{"compound": "FeCuB8", "space_group": "C2/m", "method": "PET-OMat-S (machine-learned potential)", "average volume per atom [Å^3/atom]": 7.8}
{"compound": "LiAg2Sn", "space_group": "Pm-3m", "method": "LAK", "remark": "doubtful", "density of states within about 0.4 eV of the Fermi energy [states/eV per atom]": 0.195}